Calculated properties

We ran RPBE + harmonic transition-state theory on rescaled r²SCAN geometries and vibrations on P_i diffusion in IrO2 (iridium dioxide) [P4_2/mnm] (∥ [001], fastest axis) (remark: not checked against measurements; one saddle of the network is mostly a move of host atoms, with an assumed prefactor; most of the impurity would be trapped at vacancies, so a measured diffusivity would be lower; reaching this path from the most stable site may cost more) and found that its log₁₀[D(100 °C)/(m² s⁻¹)] is -33.7, its log₁₀[D(400 °C)/(m² s⁻¹)] is -21.6, its log₁₀[D(800 °C)/(m² s⁻¹)] is -15.9, its effective activation energy of diffusivity, −kB d(ln D)/d(1/T), at 400 °C is 2.03 eV and its log10 of the diffusion pre-exponential factor D0 (m²/s) at 400 °C is -6.4.
We ran RPBE + harmonic transition-state theory on rescaled r²SCAN geometries and vibrations on C_i diffusion in CoTi [Pm-3m] (remark: not checked against measurements; run without spin, though r2SCAN and PBEsol would make the crystal ferromagnetic; the whole cell distorts at a saddle, so it may depend much on the cell's size; reaching this path from the most stable site may cost more) and found that its log₁₀[D(100 °C)/(m² s⁻¹)] is -29.6, its log₁₀[D(400 °C)/(m² s⁻¹)] is -18.8, its log₁₀[D(800 °C)/(m² s⁻¹)] is -13.7, its effective activation energy of diffusivity, −kB d(ln D)/d(1/T), at 400 °C is 1.80 eV and its log10 of the diffusion pre-exponential factor D0 (m²/s) at 400 °C is -5.3.
When N_i diffusion in TiC (titanium monocarbide) [Fm-3m] (in its equilibrium configuration N kicks out a host C atom and occupies its site) is calculated with RPBE + harmonic transition-state theory on rescaled r²SCAN geometries and vibrations (remark: not checked against measurements; the lowest interstitial has a host atom off its site, which may take a high barrier to reach; in the undisturbed crystal it would dissolve less, bind to vacancies much more strongly and perhaps move faster; most of the impurity would be trapped at vacancies, so a measured diffusivity would be lower), the log₁₀[D(100 °C)/(m² s⁻¹)] is -46.7, the log₁₀[D(400 °C)/(m² s⁻¹)] is -29.3, the log₁₀[D(800 °C)/(m² s⁻¹)] is -21.2, the effective activation energy of diffusivity, −kB d(ln D)/d(1/T), at 400 °C is 2.89 eV and the log10 of the diffusion pre-exponential factor D0 (m²/s) at 400 °C is -7.6.
When I migration by the interstitial mechanism in RhSi [Pnma] (at rest I takes a site of Si and pushes that atom out, in the fastest direction, along [010]) is calculated with r²SCAN+rVV10 + harmonic transition-state theory on rescaled r²SCAN geometries and vibrations (remark: not checked against measurements; the lowest interstitial has a host atom off its site, which may take a high barrier to reach; the small cell strains the interstitial, raising its energy; the small cell strains the saddle, raising its energy; one saddle of the network is mostly a move of host atoms, with an assumed prefactor; a lower path may have been missed; most of the impurity would be trapped at vacancies, so a measured diffusivity would be lower), the log₁₀[D(100 °C)/(m² s⁻¹)] is -46.8, the log₁₀[D(400 °C)/(m² s⁻¹)] is -29.1, the log₁₀[D(800 °C)/(m² s⁻¹)] is -21.0, the effective activation energy of diffusivity, −kB d(ln D)/d(1/T), at 400 °C is 2.93 eV and the log10 of the diffusion pre-exponential factor D0 (m²/s) at 400 °C is -7.2.